The band of the bend of OH bonded to Hf and Si (mixed with the Si-O stretch of OH bonded to Si; bend of OH bonded to Si; 2 modes per cell) at the reacting site before the step Hf-O-H* + SiH3(NiPr2) → Hf-O-SiH3* + HNiPr2 (earlier: HfCl4 binds at O-H and loses Cl as HCl, then H2O replaces the grafted group's Cl with OH, releasing HCl (three times)) on α-cristobalite SiO2(101) surface with 4.9 single silanol groups per nm² (cell covering 1.6 square nanometres) was studied in rev-vdW-DF2 (remark: not checked against measurements), where its infrared intensity (per cell, field normal to the surface) equals 15 km/mol. The band of the torsion of CH3 bonded to N (4 modes per cell) at the reacting site after the step Hf(NMe2)4 → Hf(NMe2)3* + NMe2* on bare Ir(111) (1.0 nm² cell) was studied in GGA-PBEsol (remark: not checked against measurements; the product may have lower forms), where its infrared intensity (per cell, field normal to the surface) equals 0.6 km/mol.